First-principles data

ZnMn2WN4 [I-4], temperature: 300 / Boltzmann equation in the hybrid HSE06 / HSE06-BTE average phonon linewidth normalized by frequency at 300 K 0.77 % / κC/(κP + κC) at 300 K (phonon BTE, HSE06) 0.29 %
monoclinic CoFeAu2O4 [P2/m], temperature: 300 / Boltzmann equation in the hybrid HSE06 / HSE06-BTE average phonon linewidth normalized by frequency at 300 K 0.99 % / κC/(κP + κC) at 300 K (phonon BTE, HSE06) 0.64 %
orthorhombic Mg2FeGaAl2O8 [Imm2], temperature: 300 / Boltzmann equation in the hybrid HSE06 / HSE06-BTE average phonon linewidth normalized by frequency at 300 K 0.79 % / κC/(κP + κC) at 300 K (phonon BTE, HSE06) 1.72 %
Sr2Th5V8O32 [P-4], temperature: 300 / Boltzmann equation in the hybrid HSE06 / HSE06-BTE average phonon linewidth normalized by frequency at 300 K 2.35 % / κC/(κP + κC) at 300 K (phonon BTE, HSE06) 23.13 %